Relaxed structures from a DFT study of an extra O atom in amorphous TiB2

They can include metastable forms, forms that only their symmetry keeps from distorting, and reference structures, such as a clean host or a free molecule. Many lattices were held, and may come from another functional. Learned potentials proposed many of the starting structures, and made any amorphous part.

A cell of the glass with one added O atom (80 B, 1 O and 40 Ti atoms), relaxed in r2SCAN:
121
Lattice="10.2904 0.0658 0.2029 0.0682 9.9448 0.0168 0.2067 0.0132 10.7582" pbc="T T T"
Ti 0.126 8.593 0.443
B 9.417 2.467 0.488
B 1.329 6.623 0.5
B 3.891 4.911 0.552
B 2.967 6.32 0.592
B 5.386 9.368 0.55
Ti 4.226 1.307 0.698
Ti 1.349 1.834 0.726
Ti 7.201 3.025 0.681
B 3.168 3.364 0.68
B 0.083 3.831 0.695
B 8.05 0.211 0.794
Ti 5.347 7.037 1.035
B 6.813 5.209 1.147
B 6.414 0.74 1.189
B 9.554 0.908 1.236
B 2.505 9.708 1.177
B 6.943 9.018 1.55
Ti 8.312 6.884 1.748
B 4.044 9.123 1.681
B 9.432 4.939 1.815
B 3.724 5.925 2.037
Ti 1.633 4.696 2.106
B 5.829 2.008 2.204
B 2.996 2.659 2.244
Ti 2.348 7.668 2.194
B 1.114 9.552 2.196
Ti 4.91 4.039 2.251
B 7.793 4.502 2.47
B 0.181 8.034 2.575
Ti 9.406 2.82 2.79
B 0.44 0.983 2.925
B 1.424 2.475 2.924
B 7.111 2.812 2.913
B 6.699 8.021 2.906
Ti 2.833 0.57 3.236
B 4.42 2.066 3.213
Ti 8.743 9.516 3.201
B 3.307 5.621 3.629
B 0.845 6.823 3.704
Ti 4.416 7.87 3.794
Ti 5.912 0.379 3.853
B 8.048 7.341 3.902
B 0.624 3.689 4.004
Ti 6.397 5.936 4.02
Ti 9.325 5.401 4.083
B 7.75 1.973 4.233
B 7.645 3.877 4.172
B 9.643 7.661 4.228
B 4.627 4.746 4.28
B 0.847 1.919 4.448
Ti 2.952 3.363 4.412
B 1.553 5.306 4.381
B 9.643 1.106 4.522
B 2.403 7.02 4.458
Ti 1.138 9.043 4.455
B 6.74 8.233 4.565
B 4.189 1.517 4.949
B 4.194 9.729 5.209
B 7.465 9.503 5.435
Ti 5.796 3.317 5.531
B 0.282 4.475 5.524
B 9.263 9.704 5.506
B 7.113 1.279 5.676
B 7.608 4.853 5.695
Ti 8.938 2.903 5.82
B 1.122 3.005 5.796
B 2.945 7.887 5.816
Ti 3.795 5.719 5.982
B 2.932 0.818 6.093
B 1.917 4.476 6.132
Ti 0.77 6.574 6.136
Ti 8.122 7.104 6.235
Ti 5.5 8.085 6.348
Ti 0.523 1.101 6.543
B 9.165 5.091 6.456
B 6.164 5.543 6.455
B 1.858 9.167 6.565
B 10.27 8.864 6.675
B 3.633 9.217 6.811
Ti 5.222 0.821 7.024
B 7.17 2.105 7.216
Ti 3.223 3.05 7.428
B 5.18 4.536 7.511
Ti 8.254 9.933 7.463
B 2.171 5.202 7.637
Ti 0.246 3.792 7.753
B 0.798 9.389 7.907
B 5.689 2.875 7.987
B 9.382 5.844 7.98
Ti 2.76 7.412 8.006
B 8.768 2.174 8.059
Ti 7.537 4.276 8.054
B 7.421 7.977 8.111
B 3.777 5.256 8.34
B 4.507 8.857 8.274
B 0.791 5.991 8.401
B 6.23 9.149 8.394
Ti 2.72 0.492 8.605
Ti 5.677 6.588 8.587
Ti 9.739 7.87 8.733
B 7.926 6.444 8.801
B 4.675 1.918 9.125
B 1.631 2.415 9.12
B 1.336 8.775 9.335
Ti 6.945 1.378 9.425
B 5.027 0.051 9.466
Ti 10.024 0.948 9.603
B 8.921 3.009 9.61
B 5.867 3.239 9.739
B 1.243 7.074 9.703
B 3.206 2.549 9.843
B 0.324 3.177 9.893
Ti 2.123 4.647 9.912
B 4.043 6.009 9.906
Ti 7.513 8.413 10.197
Ti 9.533 5.476 10.312
B 7.138 5.943 10.309
Ti 3.467 8.373 10.339
B 5.827 4.742 10.65
O 9.195 7.512 10.742

A cell of the glass after its guest was taken out (80 B and 40 Ti atoms), relaxed in r2SCAN:
120
Lattice="10.2904 0.0658 0.2029 0.0682 9.9448 0.0168 0.2067 0.0132 10.7582" pbc="T T T"
B 9.424 2.408 0.504
B 3.844 4.946 0.523
B 2.818 6.315 0.581
B 1.098 6.558 0.569
Ti 10.257 8.634 0.611
B 5.4 9.353 0.561
Ti 4.249 1.312 0.688
Ti 1.37 1.851 0.706
Ti 7.229 3.09 0.688
B 3.16 3.376 0.663
B 0.044 3.798 0.692
B 8.15 0.104 0.828
Ti 5.3 7.005 1.032
B 6.481 0.698 1.149
B 2.51 9.724 1.158
B 9.631 0.856 1.317
B 6.727 5.226 1.272
B 6.944 8.976 1.574
Ti 8.306 6.849 1.738
B 4.043 9.129 1.685
B 9.468 4.95 1.821
B 3.643 5.923 2.008
Ti 1.607 4.694 2.113
B 1.051 9.565 2.105
B 5.861 2.007 2.168
B 2.998 2.659 2.23
Ti 4.865 4.055 2.225
Ti 2.319 7.696 2.17
B 7.806 4.517 2.493
B 0.168 8.002 2.536
Ti 9.413 2.817 2.795
B 0.412 0.976 2.89
B 1.427 2.471 2.916
B 7.118 2.811 2.909
B 6.692 7.99 2.908
Ti 2.813 0.569 3.207
B 4.426 2.042 3.17
Ti 8.719 9.483 3.226
B 3.306 5.606 3.618
B 0.847 6.81 3.688
Ti 5.915 0.371 3.829
Ti 4.406 7.851 3.772
B 8.051 7.326 3.89
B 0.625 3.676 4.013
Ti 6.408 5.907 3.994
Ti 9.337 5.39 4.096
B 7.745 1.982 4.234
B 7.656 3.869 4.183
B 9.649 7.635 4.21
B 4.622 4.73 4.276
B 0.839 1.917 4.438
Ti 2.952 3.337 4.417
B 1.558 5.297 4.379
B 2.405 7.017 4.447
Ti 1.126 9.038 4.422
B 9.641 1.101 4.513
B 6.751 8.225 4.56
B 4.196 1.491 4.914
B 4.219 9.717 5.201
B 7.466 9.498 5.432
Ti 5.805 3.322 5.545
B 0.285 4.475 5.534
B 9.269 9.714 5.511
B 7.113 1.278 5.671
B 7.611 4.851 5.703
Ti 8.955 2.898 5.815
B 1.123 3.008 5.798
B 2.958 7.889 5.807
Ti 3.802 5.723 5.982
B 2.959 0.821 6.099
B 1.924 4.479 6.128
Ti 0.763 6.579 6.116
Ti 8.121 7.106 6.218
Ti 5.528 8.075 6.362
B 9.163 5.086 6.468
B 6.177 5.558 6.478
B 1.903 9.206 6.531
Ti 0.549 1.107 6.555
B 10.304 8.88 6.654
B 3.663 9.212 6.805
Ti 5.235 0.825 7.021
B 7.174 2.111 7.216
Ti 3.233 3.065 7.439
Ti 8.243 9.953 7.442
B 5.194 4.56 7.541
B 2.173 5.21 7.635
Ti 0.245 3.789 7.76
B 0.884 9.378 7.896
B 5.701 2.889 7.991
B 9.383 5.843 7.985
Ti 2.733 7.433 8.024
B 8.775 2.17 8.06
Ti 7.557 4.289 8.084
B 7.433 7.969 8.111
B 3.768 5.275 8.342
B 4.524 8.862 8.272
B 0.79 5.993 8.381
B 6.251 9.155 8.413
Ti 2.747 0.49 8.63
Ti 9.75 7.906 8.611
Ti 5.702 6.585 8.664
B 7.997 6.509 8.9
B 4.69 1.932 9.128
B 1.638 2.412 9.109
B 1.325 8.755 9.345
Ti 6.964 1.416 9.42
B 5.049 0.063 9.464
Ti 10.045 0.915 9.597
B 8.927 2.981 9.611
B 5.888 3.289 9.742
B 1.056 7.069 9.733
B 3.211 2.551 9.831
B 0.315 3.155 9.894
Ti 2.1 4.639 9.902
B 3.933 6.098 9.89
Ti 7.547 8.434 10.2
Ti 9.613 5.558 10.322
Ti 3.501 8.4 10.342
B 7.221 6.054 10.467
B 5.862 4.769 10.703

A cell of the glass after its guest was taken out (80 B and 40 Ti atoms), relaxed in r2SCAN:
120
Lattice="10.2904 0.0658 0.2029 0.0682 9.9448 0.0168 0.2067 0.0132 10.7582" pbc="T T T"
B 9.42 2.461 0.501
B 3.833 4.963 0.496
B 2.842 6.383 0.529
Ti 10.038 8.676 0.604
B 5.421 9.364 0.567
Ti 4.257 1.312 0.688
Ti 1.375 1.838 0.698
Ti 7.202 3.041 0.668
B 3.168 3.371 0.655
B 0.1 3.794 0.68
B 8.098 0.205 0.798
B 0.42 6.512 1.02
Ti 5.317 6.985 1.015
B 2.52 9.714 1.148
B 6.459 0.716 1.175
B 6.763 5.191 1.224
B 9.599 0.908 1.325
B 6.98 8.985 1.553
Ti 8.258 6.815 1.728
B 4.053 9.143 1.706
B 9.776 5.138 1.759
B 3.621 5.922 1.975
Ti 1.658 4.67 2.141
B 1.035 9.533 2.072
B 5.864 2.023 2.197
B 3.011 2.645 2.231
Ti 4.854 4.058 2.217
Ti 2.324 7.681 2.151
B 0.165 7.883 2.429
B 7.836 4.552 2.456
Ti 9.444 2.84 2.78
B 0.402 0.96 2.864
B 1.439 2.457 2.92
B 7.137 2.869 2.889
B 6.696 8.004 2.898
Ti 2.816 0.566 3.207
B 4.432 2.053 3.187
Ti 8.725 9.498 3.217
B 3.319 5.62 3.604
B 0.856 6.825 3.728
Ti 5.908 0.373 3.836
Ti 4.416 7.868 3.77
B 8.055 7.328 3.877
B 0.645 3.673 4.019
Ti 6.413 5.918 3.99
Ti 9.355 5.409 4.101
B 7.764 1.992 4.204
B 7.688 3.892 4.16
B 9.653 7.643 4.175
B 4.626 4.741 4.272
B 0.85 1.899 4.446
Ti 2.96 3.341 4.421
B 1.562 5.308 4.386
B 2.419 7.032 4.442
Ti 1.108 9.028 4.412
B 9.648 1.098 4.508
B 6.763 8.235 4.551
B 4.194 1.497 4.925
B 4.228 9.726 5.208
B 7.478 9.502 5.424
Ti 5.81 3.328 5.538
B 0.294 4.473 5.535
B 9.282 9.701 5.51
B 7.125 1.288 5.653
B 7.625 4.853 5.684
Ti 8.964 2.901 5.81
B 1.129 3.005 5.798
B 2.955 7.885 5.818
Ti 3.801 5.727 5.987
B 2.965 0.819 6.114
B 1.927 4.479 6.141
Ti 0.781 6.581 6.151
Ti 8.13 7.101 6.205
Ti 5.537 8.079 6.349
B 9.172 5.085 6.465
B 6.186 5.562 6.466
B 1.901 9.181 6.548
Ti 0.563 1.101 6.59
B 10.327 8.882 6.671
B 3.664 9.208 6.803
Ti 5.241 0.822 7.011
B 7.184 2.113 7.201
Ti 3.233 3.058 7.44
Ti 8.251 9.961 7.43
B 5.201 4.563 7.535
B 2.17 5.212 7.647
Ti 0.247 3.783 7.757
B 5.705 2.884 7.975
B 9.386 5.846 7.979
B 0.929 9.329 7.95
B 8.786 2.17 8.052
Ti 7.558 4.289 8.074
Ti 2.709 7.432 8.072
B 7.436 7.967 8.087
B 3.765 5.271 8.336
B 4.534 8.863 8.26
B 0.788 5.985 8.45
B 6.258 9.151 8.402
Ti 5.692 6.588 8.642
Ti 9.75 7.896 8.616
Ti 2.757 0.475 8.651
B 7.988 6.51 8.875
B 4.696 1.925 9.115
B 1.643 2.391 9.094
Ti 6.974 1.399 9.403
B 1.33 8.686 9.437
B 5.066 0.073 9.452
Ti 10.045 0.923 9.606
B 8.934 3 9.605
B 5.886 3.281 9.719
B 3.218 2.54 9.829
B 0.331 3.145 9.881
Ti 2.105 4.6 9.883
B 3.902 6.109 9.868
B 1.003 6.994 9.927
Ti 7.541 8.414 10.182
Ti 9.526 5.476 10.265
B 7.197 6.049 10.433
Ti 3.621 8.41 10.357
B 5.871 4.743 10.689

A cell of the glass after its guest was taken out (80 B and 40 Ti atoms), relaxed in r2SCAN:
120
Lattice="10.2904 0.0658 0.2029 0.0682 9.9448 0.0168 0.2067 0.0132 10.7582" pbc="T T T"
B 9.439 2.512 0.462
Ti 7.264 2.944 0.596
Ti 4.366 1.298 0.707
Ti 1.426 1.863 0.741
B 3.226 3.474 0.703
B 0.189 3.779 0.683
B 3.711 5.175 0.732
B 0.575 6.333 0.839
Ti 10.358 8.72 0.763
B 8.306 9.993 0.799
B 7.004 5.21 1.044
B 5.562 9.272 1.016
Ti 5.417 6.895 1.054
B 2.612 9.649 1.112
B 6.596 0.658 1.219
B 9.544 1.016 1.304
B 7.143 8.954 1.635
Ti 8.432 6.912 1.685
B 9.836 5.097 1.796
B 4.097 9.051 1.82
Ti 5.023 3.942 1.99
Ti 2.382 7.467 2.105
B 3.089 2.634 2.231
Ti 1.668 4.563 2.218
B 8.121 4.658 2.215
B 1.253 9.411 2.227
B 6.172 1.978 2.406
B 3.965 5.812 2.406
B 0.424 0.911 2.67
B 0.198 7.952 2.711
Ti 9.453 2.827 2.772
B 7.163 3.293 2.757
B 6.85 7.926 2.918
B 1.48 2.367 3.027
B 4.547 2.075 3.149
Ti 2.909 0.558 3.179
Ti 8.816 9.576 3.175
Ti 5.812 0.13 3.592
B 3.04 5.736 3.775
Ti 6.547 5.854 3.82
B 0.851 6.808 3.825
Ti 4.415 7.688 3.83
B 8.189 7.356 3.926
B 7.378 2.122 3.998
B 4.543 5.059 3.956
B 0.665 3.552 4.063
Ti 9.405 5.401 4.108
B 7.688 3.906 4.195
Ti 3.016 3.309 4.446
B 1.488 5.226 4.437
B 10.036 1.122 4.475
Ti 1.239 9.06 4.516
B 2.361 7.066 4.562
B 9.711 7.744 4.572
B 6.772 8.157 4.572
B 1.437 1.553 4.747
B 4.334 1.485 4.785
B 4.102 9.698 5.139
B 7.477 9.627 5.171
B 9.204 9.954 5.378
B 6.988 1.345 5.519
Ti 5.728 3.409 5.477
B 2.849 0.919 5.571
B 0.27 4.305 5.554
Ti 8.873 2.756 5.728
B 7.586 4.832 5.668
B 1.161 2.872 5.872
Ti 3.766 5.722 6.011
B 2.789 7.826 5.978
B 1.912 4.399 6.19
Ti 0.702 6.488 6.169
Ti 8.051 7.011 6.248
Ti 5.425 8.143 6.328
B 9.942 8.641 6.259
B 9.144 4.998 6.455
B 6.145 5.571 6.467
Ti 0.464 0.828 6.696
B 1.327 8.608 6.731
B 3.267 9.368 6.749
Ti 5.023 0.927 6.942
B 7.066 2.135 7.119
Ti 8.071 9.987 7.259
B 5.146 4.6 7.549
Ti 3.236 3.152 7.577
Ti 0.222 3.721 7.746
B 2.122 5.196 7.685
B 5.651 2.94 7.934
B 8.735 2.136 7.993
Ti 7.5 4.293 8.044
B 9.326 5.843 7.962
B 7.32 8.043 8.044
Ti 2.668 7.363 8.218
B 4.345 9.018 8.165
B 1.242 9.351 8.24
B 6.081 9.165 8.331
B 3.721 5.307 8.402
B 0.663 5.907 8.409
Ti 9.825 8.044 8.485
Ti 5.615 6.619 8.686
B 7.977 6.622 8.819
Ti 2.786 0.53 9.112
B 4.692 1.998 9.116
B 1.69 2.452 9.138
B 5.005 0.267 9.246
Ti 6.945 1.409 9.296
Ti 9.972 0.905 9.65
B 8.937 2.976 9.552
B 1.478 8.509 9.619
B 5.886 3.289 9.751
B 0.75 6.821 9.842
B 3.258 2.668 9.915
B 0.353 3.143 9.872
Ti 2.047 4.711 9.982
B 3.749 6.261 10.122
Ti 7.36 8.582 10.156
Ti 9.377 5.249 10.287
B 7.226 6.193 10.346
Ti 4.063 8.505 10.399
B 6.082 4.779 10.608
B 2.216 7.174 10.581

A cell of the glass with one added O atom (80 B, 1 O and 40 Ti atoms), relaxed in r2SCAN:
121
Lattice="10.3025 0.0799 -0.1048 0.0809 10.3618 0.114 -0.1009 0.1116 10.4723" pbc="T T T"
B 2.643 7.432 0.234
B 7.061 1.979 0.429
Ti 4.785 1.578 0.51
B 6.629 5.052 0.61
B 10.193 2.099 0.747
B 2.133 4.222 0.823
Ti 0.376 5.699 0.784
B 4.772 9.591 0.817
Ti 8.534 3.652 0.904
Ti 7.242 10.094 0.851
B 6.22 3.371 0.973
B 5.708 8.233 0.957
B 8.85 8.282 1.083
B 2.597 5.854 1.199
B 8.56 1.46 1.293
B 0.528 3.552 1.441
B 6.026 6.57 1.4
Ti 10.282 10.153 1.425
Ti 2.111 1.867 1.5
B 1.614 8.337 1.536
B 3.65 0.056 1.749
B 7.187 8.056 1.725
Ti 4.343 4.246 1.815
Ti 8.262 6.178 1.94
B 0.052 7.679 2.187
B 6.731 4.407 2.266
B 1.599 6.813 2.347
Ti 3.902 7.484 2.262
B 2.132 9.925 2.261
B 9.868 4.532 2.493
B 8.395 0.449 2.683
B 4.338 1.232 2.787
Ti 6.762 2.108 2.755
B 5.674 6.011 2.961
Ti 5.726 9.626 3.044
Ti 9.793 2.301 3.095
B 8.227 4.045 3.108
Ti 1.967 4.443 3.116
B 1.159 0.562 3.33
B 3.369 2.51 3.365
B 6.769 7.413 3.365
Ti 8.71 8.591 3.404
B 3.399 9.827 3.415
B 1.765 2.064 3.833
B 4.166 5.553 3.796
B 9.952 10.434 3.764
Ti 0.138 6.119 3.962
Ti 1.485 8.597 3.951
B 3.966 3.888 4.109
Ti 6.139 4.413 4.411
B 3.876 8.606 4.376
B 8.029 2.987 4.462
B 3.234 6.93 4.474
B 9.271 4.187 4.62
B 6.899 8.632 4.82
Ti 8.027 0.683 4.987
Ti 4.707 1.612 4.981
B 2.76 2.888 4.956
Ti 5.355 7.048 5.004
B 9.818 9.533 5.195
B 6.648 2.501 5.31
B 9.443 2.503 5.292
Ti 7.986 6.509 5.322
B 5.282 9.34 5.29
B 1.954 6.817 5.505
Ti 0.818 0.726 5.747
B 8.373 8.747 5.734
B 9.766 5.285 5.779
Ti 3.609 5.057 6.062
B 1.103 5.506 6.186
Ti 0.096 7.612 6.234
B 6.016 5.319 6.402
Ti 0.895 3.322 6.464
B 5.827 3.55 6.524
B 3.038 2.339 6.565
B 5.063 10.259 6.639
Ti 8.072 3.892 6.702
Ti 3.487 8.15 6.743
B 9.227 1.856 6.875
B 4.191 1.177 7.209
B 8.46 7.71 7.235
Ti 6.476 8.647 7.155
Ti 6.614 1.347 7.269
B 1.824 6.589 7.333
B 7.073 6.393 7.384
B 5.218 6.561 7.391
B 4.549 2.971 7.49
Ti 9.187 9.938 7.554
B 1.824 4.917 7.702
B 2.865 3.647 7.858
B 9.646 3.157 8.007
Ti 9.996 5.703 7.951
B 0.301 1.533 8.111
B 1.117 10.244 8.226
B 2.653 9.647 8.261
B 7.736 5.355 8.462
B 4.667 7.62 8.614
Ti 2.576 1.588 8.725
B 4.906 1.793 8.751
B 7.973 8.448 8.829
Ti 0.96 8.101 8.903
B 3.158 8.212 9.049
Ti 4.864 9.902 8.99
B 7.358 10.119 9.004
B 8.685 4.117 9.079
B 4.057 3.328 9.154
Ti 6.345 3.679 9.21
Ti 3.174 5.79 9.209
Ti 8.69 1.653 9.404
B 6.386 1.231 9.471
Ti 0.835 3.456 9.557
Ti 6.466 6.944 9.638
O 9.973 6.925 9.584
B 0.075 10.13 9.661
B 8.874 9.46 9.948
B 7.99 5.414 10.095
B 8.701 7.451 10.095
B 0.696 1.211 10.153
B 4.263 8.148 10.369
B 3.065 3.294 10.474
Ti 2.429 9.843 10.503

A cell of the glass after its guest was taken out (80 B and 40 Ti atoms), relaxed in r2SCAN:
120
Lattice="10.3025 0.0799 -0.1048 0.0809 10.3618 0.114 -0.1009 0.1116 10.4723" pbc="T T T"
B 2.629 7.417 0.313
B 7.061 2.024 0.402
Ti 4.807 1.62 0.487
B 6.76 5.159 0.546
B 10.202 2.139 0.751
B 2.162 4.25 0.828
Ti 0.447 5.798 0.81
B 4.763 9.637 0.836
Ti 7.287 10.105 0.78
B 6.272 3.48 0.9
Ti 8.55 3.696 0.905
B 8.885 8.245 0.883
B 5.714 8.298 0.937
B 8.568 1.511 1.262
B 2.637 5.844 1.309
B 0.543 3.587 1.424
B 6.1 6.593 1.401
Ti 10.287 10.182 1.376
Ti 2.129 1.901 1.508
B 1.595 8.333 1.532
B 7.203 8.076 1.641
B 3.67 0.106 1.801
Ti 4.353 4.203 1.873
Ti 8.34 6.24 1.907
B 6.737 4.506 2.241
B 0.08 7.659 2.239
Ti 3.94 7.477 2.286
B 2.126 9.959 2.273
B 9.911 4.596 2.43
B 1.65 6.832 2.456
B 8.401 0.498 2.64
B 4.404 1.397 2.718
Ti 6.778 2.171 2.717
B 5.656 6.004 2.966
Ti 5.688 9.675 3.022
Ti 9.807 2.383 3.117
Ti 1.924 4.415 3.115
B 8.27 4.194 3.156
B 6.685 7.473 3.25
B 1.133 0.591 3.306
Ti 8.671 8.648 3.283
B 3.333 2.519 3.393
B 3.369 9.729 3.379
B 9.943 10.466 3.727
B 1.73 2.08 3.827
B 4.101 5.566 3.792
Ti 1.433 8.636 3.989
B 3.899 3.906 4.134
Ti 0.128 6.078 4.069
Ti 6.045 4.375 4.403
B 3.831 8.61 4.425
B 8.005 3.056 4.474
B 3.108 6.932 4.516
B 9.191 4.27 4.829
B 6.852 8.622 4.754
Ti 8.043 0.735 4.936
Ti 4.693 1.591 4.987
B 2.722 2.871 4.978
Ti 7.836 6.458 5.029
Ti 5.296 7.029 5.022
B 9.785 9.527 5.146
B 6.623 2.488 5.293
B 9.405 2.568 5.314
B 5.275 9.315 5.291
B 8.321 8.815 5.552
Ti 0.763 0.802 5.687
B 1.86 6.948 5.664
Ti 3.443 5.079 6.005
B 9.598 5.482 5.997
B 0.988 5.605 6.326
Ti 10.181 7.72 6.345
Ti 0.854 3.399 6.448
B 5.772 5.198 6.404
B 5.758 3.458 6.494
B 2.994 2.286 6.564
B 5.103 10.183 6.672
Ti 8.006 3.912 6.751
Ti 3.52 8.193 6.801
B 9.21 1.881 6.878
Ti 6.666 8.532 7.133
B 4.16 1.089 7.212
Ti 6.616 1.283 7.244
B 8.43 6.473 7.164
B 6.807 6.168 7.29
B 5.126 6.544 7.385
B 4.496 2.902 7.49
B 1.766 6.656 7.47
Ti 9.196 10.006 7.495
B 1.827 4.932 7.718
B 2.832 3.627 7.866
B 9.657 3.163 8.015
B 0.274 1.464 8.123
B 1.129 10.152 8.112
Ti 10.127 5.731 8.287
B 2.665 9.62 8.334
B 7.843 5.428 8.437
B 8.89 7.854 8.384
Ti 2.567 1.561 8.707
B 4.898 1.756 8.742
B 4.693 7.549 8.705
Ti 4.919 9.84 9.012
B 7.355 10.093 8.984
B 4.064 3.308 9.139
Ti 6.339 3.71 9.126
B 8.672 4.064 9.082
B 3.132 8.184 9.113
Ti 0.763 8.111 9.246
Ti 3.033 5.777 9.336
B 6.401 1.255 9.447
Ti 8.687 1.667 9.385
Ti 0.855 3.45 9.574
B 0.108 10.262 9.577
Ti 6.775 7.283 9.707
B 8.893 9.46 9.802
B 9.059 7.182 9.984
B 8.301 5.548 10.069
B 0.727 1.262 10.2
B 4.253 8.128 10.416
B 3.096 3.342 10.472
Ti 2.453 9.869 10.54

A cell of the glass with one added O atom (80 B, 1 O and 40 Ti atoms), relaxed in r2SCAN:
121
Lattice="10.3025 0.0799 -0.1048 0.0809 10.3618 0.114 -0.1009 0.1116 10.4723" pbc="T T T"
B 3.16 3.217 0.003
B 2.572 7.419 0.266
B 7.049 1.954 0.416
Ti 4.78 1.558 0.49
B 6.624 4.994 0.516
B 10.199 2.132 0.755
B 2.114 4.247 0.833
Ti 0.31 5.797 0.807
B 4.78 9.543 0.802
Ti 7.291 10.089 0.8
B 6.225 3.354 0.925
Ti 8.522 3.647 0.892
B 5.751 8.182 1.045
B 9.011 8.198 0.983
B 5.727 6.297 1.234
B 8.569 1.468 1.275
B 2.547 5.863 1.26
Ti 10.299 10.171 1.377
Ti 2.125 1.893 1.512
B 0.515 3.586 1.466
B 1.628 8.351 1.537
B 7.342 8.132 1.558
B 3.687 0.048 1.756
Ti 4.319 4.222 1.826
Ti 8.149 6.152 1.824
B 6.694 4.391 2.238
B 0.11 7.769 2.175
Ti 3.853 7.457 2.252
B 2.159 9.935 2.258
B 1.563 6.82 2.403
B 9.858 4.54 2.531
B 8.409 0.456 2.645
B 6.199 7.408 2.589
Ti 6.774 2.106 2.734
B 4.373 1.26 2.775
B 5.643 5.858 2.883
Ti 5.749 9.624 3.049
Ti 9.8 2.28 3.071
B 8.207 3.977 3.078
Ti 1.965 4.462 3.123
B 1.153 0.556 3.301
B 3.366 2.511 3.37
Ti 8.608 8.593 3.411
B 3.419 9.796 3.401
O 8.552 6.664 3.659
B 9.941 10.42 3.731
B 1.775 2.04 3.825
B 4.155 5.531 3.83
Ti 0.095 6.147 4.027
Ti 1.495 8.606 3.971
B 3.952 3.877 4.142
Ti 6.144 4.404 4.414
B 3.891 8.616 4.398
B 8.038 3.001 4.464
B 3.289 6.928 4.541
B 9.34 4.162 4.624
Ti 5.471 7.115 4.828
Ti 8.045 0.692 4.986
Ti 4.714 1.657 5.001
B 2.724 2.877 4.968
B 6.933 8.819 4.976
B 9.839 9.534 5.17
B 6.666 2.502 5.321
B 9.474 2.522 5.273
B 5.294 9.346 5.318
Ti 8.02 6.539 5.479
B 1.995 6.846 5.596
Ti 0.836 0.768 5.7
B 9.788 5.3 5.836
B 8.426 8.776 5.791
Ti 3.662 5.044 6.079
B 1.1 5.565 6.283
B 6.04 5.37 6.38
Ti 0.198 7.718 6.378
Ti 0.904 3.355 6.495
B 5.822 3.573 6.524
B 3.018 2.345 6.574
Ti 8.076 3.9 6.706
Ti 3.562 8.151 6.733
B 5.025 10.245 6.662
B 9.257 1.885 6.862
B 4.177 1.185 7.211
Ti 6.532 8.66 7.215
Ti 6.594 1.343 7.26
B 5.259 6.617 7.347
B 8.543 7.746 7.287
B 4.547 2.975 7.483
B 7.025 6.384 7.477
B 1.789 6.629 7.505
Ti 9.204 10.008 7.539
B 1.831 4.943 7.744
B 2.845 3.646 7.896
B 9.658 3.163 8.005
B 0.282 1.467 8.144
Ti 9.958 5.761 8.059
B 1.095 10.104 8.063
B 2.624 9.59 8.279
B 7.682 5.31 8.503
Ti 2.552 1.556 8.715
B 4.889 1.771 8.738
B 4.633 7.556 8.662
B 8.258 8.359 8.877
Ti 4.822 9.886 8.97
B 7.384 10.091 8.991
B 8.655 4.066 9.056
B 3.054 8.127 9.054
B 4.048 3.29 9.162
Ti 6.325 3.611 9.171
Ti 0.609 8.098 9.245
Ti 8.678 1.674 9.399
Ti 3.033 5.734 9.391
B 6.381 1.214 9.456
Ti 0.824 3.488 9.572
B 0.138 10.316 9.558
Ti 6.526 7.005 9.684
B 8.944 9.635 9.863
B 8.847 7.156 10.023
B 8.296 5.503 10.07
B 0.742 1.289 10.195
B 4.268 8.101 10.361
Ti 2.437 9.851 10.507
